DFT results

* trigonal Rb$_2$NaMnH$_6$ (11$\bar{2}$0) surface in #164, 11.9 Å slab: HISS net spin moment 0.2 Bohr magnetons per atom
* rhombohedral InAl$_3$P$_2$Sb$_2$ (11$\bar{2}$0) surface in #160, 10.5 Å slab: r²SCAN electron affinity 4.2 eV
* SnPt$_2$Se$_6$, In substituting for Sn (InSn) in a sheet, 1 in every 4 substituted: GGA-PBEsol substitutional energy 0.8 eV
* tetragonal K$_2$PtBr$_4$ in #123, S substituting for Br (SBr), 1 in every 16 substituted: r²SCAN (remark: doubtful: the result may have an error that comes from the set-up or the analysis) maximum atom-resolved spin moment 0.386 μB
* orthorhombic PuWC$_2$ in #62, neutral Pu vacancy (VPu), 32-atom host supercell: GGA-PBEsol average outward displacement of the defect's nearest neighbors 0.051 Å, largest atomic shift in the host crystal 0.075 Å
* HfTi3N in Pmn21, neutral Ti vacancy (13-fold site), 30-atom cell, from the pure elements: r²SCAN formation enthalpy 3.1 eV
* tetragonal Na$_2$MnSnSe$_4$ in #82: HSE calculated largest eigenvalue gap in the neighborhood of the Fermi level 2.160 eV, calculated energy separation between the highest filled and lowest empty states 2.160 eV, maximum atom-resolved spin moment 4.419 μB
* ZrTi2Al5 in C2/m, neutral Zr vacancy, 32-atom cell: r2SCAN+SOC density of states N(E) averaged over approximately E$_F$ ± 0.4 eV 0.513 states/eV per atom